First-principles data

formula	space group	system	functional	remark	E<sub>form</sub> [eV atom⁻¹]	observed
C<sub>4</sub>Er<sub>3</sub>Mn<sub>11</sub>	Cmmm	-	DFT (PBE)	-	-0.08	-
LaNi<sub>2</sub>Zn	P6<sub>3</sub>/mmc	-	DFT (PBE)	-	-0.34	-
Pt4GeSi3	P21	-	PET-OMat-S (machine-learned potential)	-	-0.61	-
CdLa<sub>2</sub>Pb	Amm2	-	DFT (PBEsol)	doubtful: it includes the strain energy of another functional's geometry	-0.41	-
Ga2SeS	R3m	-	PET-OMat-S+D3(BJ) (machine-learned potential)	-	-0.63	-
PbZnSSe	Pmm2	-	PET-MAD-S 1.6 (machine-learned potential)	-	-0.59	-
AlAs<sub>2</sub>In<sub>5</sub>P<sub>4</sub>	Cm	-	DFT (PBE)	doubtful: it includes the strain energy of another functional's geometry	-0.29	-
C<sub>2</sub>GeSi<sub>5</sub>	R3m	-	PET-MAD-S 1.6 (machine-learned potential)	-	0.30	-
T1-phase NaNbO<sub>3</sub>	-	-	WC	doubtful: it includes the strain energy of another functional's geometry	-2.57	NaNbO3 (Pbcm): formation enthalpy -1315.9 kJ/mol (298 K)
LiPd4Au2Cd	Pmmm	-	DFT (PBE)	doubtful: it includes the strain energy of another functional's geometry	-0.19	-
AgGe<sub>2</sub>La<sub>2</sub>Pt	P-6m2	-	LAK	doubtful: it includes the strain energy of another functional's geometry	-0.85	-
MnO<sub>7</sub>SrV<sub>2</sub>	P2<sub>1</sub>	-	PBE+U	-	-2.45	-
Hg<sub>8</sub>SSe<sub>3</sub>Te<sub>4</sub>	C2/m	-	optB88-vdW	-	-0.03	-
AsClCuGa	I2<sub>1</sub>2<sub>1</sub>2<sub>1</sub>	-	PBE+D3(BJ)	-	-0.23	-
β-Ge<sub>3</sub>N<sub>4</sub>	P6<sub>3</sub>/m	P63 before optimization	DFT (PBE)	doubtful	-0.04	Ge3N4 (phase not stated): formation enthalpy -15.7 kcal/mol (298 K)
Al<sub>2</sub>As<sub>2</sub>GaP	I-4m2	-	DFT (PBE)	-	-0.48	-
CdVBiO6	P-1	-	DFT (PBEsol)	-	-1.44	-
columbite O<sub>2</sub>Ti	-	-	DFT (PBE)	-	-3.04	O2Ti (rutile, P42/mnm): formation enthalpy -218 kcal/mol
Ba<sub>2</sub>InS<sub>5</sub>Sb	Cmc2<sub>1</sub>	-	MACE-MPA-0 (machine-learned potential)	-	-1.22	-
Ge<sub>3</sub>PbS<sub>4</sub>	Cm	-	r2SCAN meta-GGA	doubtful: it includes the strain energy of another functional's geometry	-0.33	-
BaSSnTe	Pmm2	-	WC	-	-1.11	-
C<sub>2</sub>SiSn	P3m1	P3m1-ordered, unlike-pair fraction 38%	DFT (PBEsol)	-	0.40	-
HfMg<sub>2</sub>O<sub>6</sub>Ti	Pmm2	-	r2SCAN meta-GGA	doubtful: it includes the strain energy of another functional's geometry	-3.08	-
MgCdZn2O4	Cm	-	SevenNet-0 (machine-learned potential)	-	-1.63	-